DFT results

CaNi3Zn2 in P6/mmm (on the lattice of CaNi3Al2) was studied in revTPSS, where its electronic density of states near the Fermi level (within about 0.2 eV) equals 0.517 states/eV per atom and its max. atomic spin moment ms equals 0.000 μB.

SrYIn₄ in I4̄m2, #119 was studied in GGA-PBEsol, where its electronic density of states near the Fermi level (within about 0.2 eV) equals 0.624 states/eV per atom.

Within HSE, Sc₄SbS₄ in I4/m, #87 (constrained to the Sc₄AsS₄ lattice) is found to have an electronic density of states near the Fermi level (within about 0.2 eV) of 0.216 states/eV per atom.

Zr₂AlC in P6₃/mmc, #194 (constrained to the Ti₂AlC lattice) was studied in HSE, where its electronic density of states near the Fermi level (within about 0.2 eV) equals 0.336 states/eV per atom.

Within DFT-LDA, Pd₃Ga₂B in Pmm2, #25 is found to have an electronic density of states near the Fermi level (within about 0.2 eV) of 0.352 states/eV per atom.

Within r²SCAN, ReIr₅ in Cmmm, #65 (+1.5% equibiaxial strain in (001)) is found to have an electronic density of states near the Fermi level (within about 0.2 eV) of 0.756 states/eV per atom, a total energy per atom referenced to zero strain of 12.91 meV per atom and an average of the two in-plane principal stresses (tension taken as positive) of 9.490 GPa.

Within r²SCAN+rVV10, TiMoS₂Te₂ in P3m1, #156 (strained +4.5% in shear between [112̄0] and [0001]) is found to have an electronic density of states near the Fermi level (within about 0.2 eV) of 0.244 states/eV per atom.

Within DFT-LDA, In₂AlBi₃ in Cm, #8 (constrained to the In₂AlSb₃ lattice) is found to have an electronic density of states near the Fermi level (within about 0.2 eV) of 0.395 states/eV per atom.